Calculated properties

[r²SCAN+rVV10] gold difluoride (Cmce, no. 64): shortest Au–F bond length = 2.10 angstrom
[r²SCAN] MoCo2Ir (Amm2, no. 38): d ln M/d ln V = 2.37, K = 260 GPa
[r²SCAN+rVV10 shifted to the HSE06 gap] NdBiI6 (C2): n(0) = 2.31, electronic dielectric constant = 5.33, refractive index at 589 nm = 2.48, static electronic birefringence = 0.035, birefringence at 589 nm = 0.049, Abbe number (ν_d) = 10
[r²SCAN] Ca11InP9 (Iba2): E_form = -1.29 eV per atom
[r²SCAN+rVV10] C9H8MnO8 (P-1, no. 2): max. atomic-sphere spin moment m_s = 4.14 μ_B
[r²SCAN] K2C6O4Br2·2H2O (P2_1/c, no. 14): r2SCAN gap without SOC = 1.53 eV
[r²SCAN] YbZnGaAl2 (I4mm, no. 107): average QTAIM charge of Yb = 1.39 e, average QTAIM charge of Zn = -1.58 e, average QTAIM charge of Ga = -1.82 e, average QTAIM charge of Al = 1.01 e
[HSE] Au6InSb (P4/mmm, no. 123): calculated band-gap energy (incl. SOC) = 0.00 eV